Computed values

[DFT (PBEsol)] GeSe, 2D slab, +1.5% uniaxial strain along the shortest lattice vector: strain energy = 1.068 meV atom⁻¹, uniaxial stress as force per unit width (positive for tension) = 0.598 N/m
[HSE06@PBE] H₂O₃S in P1: calculated bandgap energy = 6.97 eV
[WC] InIr in Pm3̄m, biaxial ε∥ = +1%, (001) plane: electronic DOS in a window of about ±0.2 eV centered on the Fermi energy = 0.570 states/eV per atom, average Fermi velocity = 3.466 10⁵ m/s
[DFT (PBEsol)] Cr₂MoN₄Zr in P3̄m1, P3m1 site ordering, fraction of unlike pairs = 25% (remark: doubtful: the run may have ended in a false, metastable or unconverged electronic or spin state): electronic DOS in a window of about ±0.4 eV centered on the Fermi energy = 0.615 states/eV per atom, total energy with respect to the P3m1 configuration with 12% unlike-atom pairs = 13.93 meV atom⁻¹